{"compound": "the aqueous cleavage of the Si-O bond of Si(CH2CH2CF3)(OH)2-OSiH3 (a cluster model of a low-k film or a silane's monolayer) by water (helped by H3PO4)", "system": "3 further explicit waters, etchant at 1 mol/L, associative path", "method": "ωB97M-V/C-PCM//B3LYP-D4", "remark": "this method missed its lab check", "ΔG‡(25 °C, largest rise from reactants or any earlier minimum) [kJ/mol]": 103.9, "log10 of the pseudo-first-order Eyring rate constant per bond in s⁻¹ at 25 °C and 1 mol/L etchant": -5.4}
{"compound": "the aqueous cleavage of the Si-Si bond of Si(OH)F-Si on an edge of a ten-atom cage cut from silicon and capped with H, as on a (100) face (a cluster model of silicon) by HF2⁻ with NH4⁺", "system": "3 further explicit waters, etchant at 1 mol/L, its parts already together, associative path", "method": "r²SCAN-D4/SMD//B3LYP-D4", "remark": "this method missed its lab check", "ΔG‡(25 °C, largest rise from reactants or any earlier minimum) [kJ/mol]": 44.7, "log10 of the Eyring rate constant per bond (s⁻¹) at 25 °C and 1 M preassociated etchant": 5.0}
{"compound": "Si-Si oxidation in SiH2(OH)-SiH3 (Si cluster model) by aqueous H2O2 + NH3", "system": "3 further explicit waters, etchant at 1 mol/L, its parts already together, multistep oxidation", "method": "r²SCAN-D4/SMD//B3LYP-D4", "remark": "this method missed its lab check", "ΔG‡(25 °C, largest rise from reactants or any earlier minimum) [kJ/mol]": 29.0, "log10 of the Eyring rate constant per bond (s⁻¹) at 25 °C and 1 M preassociated etchant": 7.7}
{"compound": "the aqueous cleavage of the Si-N bond of Si(NH2)F2-N(SiH3)2 (a cluster model of silicon nitride) by water (helped by NH3)", "system": "3 further explicit waters, etchant at 1 mol/L, associative path", "method": "LC-ωPBE-D3(BJ)/SMD//B3LYP-D4", "remark": "this method missed its lab check; ωB97M-V's Si-N barriers are far below those from measured etch rates", "ΔG‡(25 °C, largest rise from reactants or any earlier minimum) [kJ/mol]": 35.4, "log10 of the pseudo-first-order Eyring rate constant per bond in s⁻¹ at 25 °C and 1 mol/L etchant": 6.6}
{"compound": "Si-H bond of Si(SiH3)3-H, a model cluster for silicon, oxidized by aqueous H2O2 in the presence of HF", "system": "3 further explicit waters, etchant at 1 mol/L, its parts already together, one-step oxidation", "method": "ωB97M-V/C-PCM//B3LYP-D4", "remark": "this method missed its lab check", "ΔG‡(25 °C, largest rise from reactants or any earlier minimum) [kJ/mol]": 152.8, "log10 of the Eyring rate constant per bond (s⁻¹) at 25 °C and 1 M preassociated etchant": -14.0}
{"compound": "aqueous-phase peracetic acid oxidation of the Ge-Si bond in a Ge(SiH3)(OH)F-SiH3 cluster representing SiGe", "system": "3 further explicit waters, etchant at 1 mol/L, an alternative to the lowest path found, multistep oxidation", "method": "r²SCAN-D4/SMD//B3LYP-D4", "remark": "this method missed its lab check; ωB97M-V's barriers for Ge and SiGe are far above those from measured etch rates", "ΔG‡(25 °C, largest rise from reactants or any earlier minimum) [kJ/mol]": 67.3}
{"compound": "reaction of the OH⁻ anion with SiH2(GeH3)–GeH3 (model compound for SiGe) that cleaves the Si–Ge linkage in water", "system": "1 further explicit water, etchant at 1 mol/L, associative path", "method": "LC-ωPBE-D3(BJ)/SMD//B3LYP-D4", "remark": "this method missed its lab check; with so few waters the barrier may be far off; ωB97M-V's barriers for Ge and SiGe are far above those from measured etch rates", "ΔG‡(25 °C, largest rise from reactants or any earlier minimum) [kJ/mol]": 44.7, "log10 of the pseudo-first-order Eyring rate constant per bond in s⁻¹ at 25 °C and 1 mol/L etchant": 5.0}
{"compound": "Si-C bond cleavage in aqueous solution at the corner SiH-CH2 site of the otherwise H-capped Si4(CH2)6 cage (model cluster for SiC) by OH⁻", "system": "3 further explicit waters, etchant at 1 mol/L, direct path with no adduct", "method": "r²SCAN-D4/SMD//B3LYP-D4", "remark": "this method missed its lab check", "ΔG‡(25 °C, largest rise from reactants or any earlier minimum) [kJ/mol]": 134.4, "log10 of the pseudo-first-order Eyring rate constant per bond in s⁻¹ at 25 °C and 1 mol/L etchant": -10.8}
{"compound": "the aqueous cleavage of the Si-O bond of Si(OH)3-OC2H5 (a cluster model of deposited SiO2) by H3PO4", "system": "3 further explicit waters, etchant at 1 mol/L, an alternative to the lowest path found, associative path", "method": "ωB97M-V/C-PCM//B3LYP-D4", "remark": "this method missed its lab check", "ΔG‡(25 °C, largest rise from reactants or any earlier minimum) [kJ/mol]": 62.0}
{"compound": "aqueous reaction SiF3-NHSiH3 + HF2⁻ (Si–N scission, SiN_x cluster model)", "system": "6 further explicit waters, etchant at 1 mol/L, associative path", "method": "ωB97M-V/C-PCM//B3LYP-D4", "remark": "this method missed its lab check; rough, as its top isn't a saddle; ωB97M-V's Si-N barriers are far below those from measured etch rates", "ΔG‡(25 °C, largest rise from reactants or any earlier minimum) [kJ/mol]": 42.7, "log10 of the pseudo-first-order Eyring rate constant per bond in s⁻¹ at 25 °C and 1 mol/L etchant": 5.3}
{"compound": "reaction of Si(OH)3-Si(OH)3 with H2O in water breaking the Si-Si bond (Si cluster model)", "system": "3 further explicit waters, in pure water, associative path", "method": "r²SCAN-D4/SMD//B3LYP-D4", "remark": "this method missed its lab check", "ΔG‡(25 °C, largest rise from reactants or any earlier minimum) [kJ/mol]": 105.2, "per-bond log10 TST rate (rate in s⁻¹) in water alone at T = 25 °C": -5.6}
{"compound": "aqueous Si(OH)3-F + H2O reaction (Si-F cleavage)", "system": "4 further explicit waters, in pure water, associative path", "method": "PBE0-D3(BJ)/SMD//B3LYP-D4", "remark": "this method missed its lab check", "ΔG‡(25 °C, largest rise from reactants or any earlier minimum) [kJ/mol]": 69.5, "per-bond log10 TST rate (rate in s⁻¹) in water alone at T = 25 °C": 0.6}